Calculated properties

Formula; Space group; Method; avg. Bader charge (Li) [e]; avg. Bader charge (Pa) [e]; avg. Bader charge (U) [e]; avg. Bader charge (S) [e]
LiPaU2S4; P2/m; DFT (r2SCAN); 0.91; 1.83; 1.61; -1.49